Calculated properties

tetragonal (P42/nmc) HfO2 with Y on 6.25% of the cation sites and V on 6.25% of the cation sites, stress-free, one quasi-random Hf28Y2V2O64 cell
functional: r2SCAN+rVV10
remark: the tetragonal cell is distorted, and is tetragonal only on average
Q$_{Bader}$(Y), mean: 2.26 e
Q$_{Bader}$(Hf), mean: 2.74 e
Q$_{Bader}$(V), mean: 2.32 e
Q$_{Bader}$(O), mean: -1.34 e